Crystal & Case & Method & Remark & Result \\
\hline
amorphous ternary oxide containing indium and gallium in a mole ratio of 2 to 1 & In atom (bonded to 6 O at 2.02 to 2.27 Å), no defects, quench #6 & DFT (r2SCAN) & such values missed their lab check, which had only other elements; a learned potential made the glass & quadrupole coupling constant C_Q of ¹¹⁵In -210 MHz; EFG asymmetry parameter η 0.76 \\
non-crystalline In–Ga–Zn oxide with [In]:[Ga]:[Zn] = 1:3:6 & O atom (bonded to 1 Ga and 3 Zn; 3.35 Å from the defect) at an O vacancy holding one H (charge +1; as H on metal; the missing O was bonded to 1 Ga and 3 Zn; nearest metals Zn at 1.8 Å, Zn at 1.8 Å, Zn at 2.7 Å, Zn at 2.9 Å and Ga at 2.9 Å) & LAK on r2SCAN geometries & such values missed their lab check; a learned potential made the glass; includes a lasting rearrangement of the glass; the sign means little, as η is near 1 & NQCC C_Q for ¹⁷O -2.29 MHz \\